Calculated properties

LuBiO₄ in P2/c was studied in r2SCAN (remark: doubtful), where its hole mass (harmonic mean over directions) equals 1.227 m_e.

InAl₃N₂P₂ in P3m1 was studied in PBEsol, where its energy of formation equals -0.44 eV/atom.

Sc2AsTe in P63/mmc (-2% biaxial strain in the (0001) plane) was studied in PBEsol, where its density of states within about 0.2 eV of the Fermi level equals 0.505 states/eV per atom, its energy relative to the unstrained cell equals 7.397 meV/atom and its mean in-plane stress, positive in tension equals -2.810 GPa.

Within PBEsol+DMFT, Hf₄Ti₄BiAsSb₂ in Amm2 is found to have a largest lasting moment of a d shell in the paramagnet of 0.240 μB, a largest instantaneous moment of a d shell of 1.652 μB and a mass enhancement of the quasiparticles of 1.230.

Within PBEsol, YZrAu₂Ge₂ in P3m1 is found to have an energy of formation of -0.71 eV/atom.

Within r2SCAN, Ba₂SrNa in Pmmm is found to have a volume of 57.0 Å³/atom.

AgSn2Te3 in Immm was studied in PET-MAD-S 1.6 (machine-learned potential), where its volume equals 29.6 Å³/atom.

BeAg2GeS4 in I-4 was studied in r2SCAN+D3(BJ)-ATM (remark: doubtful), where its hole mass (harmonic mean over directions) equals 0.693 m_e.